According to rev-vdW-DF2//r²SCAN+rVV10, MoCl5 adsorbed on a full inhibitor layer of butanethiol (bound by BuSH → C4H9S* + H*; 0.7 per nm²) on SiO$_2$ (amorphous, dried, strained exposed Si, 1.4 free OH/nm²) (1.45 nm² cell) (remark: not checked against measurements; one patch of a glass that a learned potential made; the slab has a lower form) has a molecular adsorption energy (negative if bound) of -0.73 eV.
According to HSE06-D3(BJ)//r²SCAN+rVV10, MoO2Cl2 adsorbed on a full inhibitor layer of 2,2,6,6-tetramethyl-3,5-heptanedione (enol) (bound by Hthd + NH2* → C11H19O2* + NH3; 1.7 per nm²), less one molecule per cell, on amorphous Si$_3$N$_4$ surface with 4.3 NH$_2$ nm⁻² and 4.3 NH nm⁻² (1.16 nm² cell) (remark: not checked against measurements; one patch of a glass that a learned potential made; the reference layer relaxed to a lower form; the slab has a lower form) has a molecular adsorption energy (negative if bound) of -1.33 eV.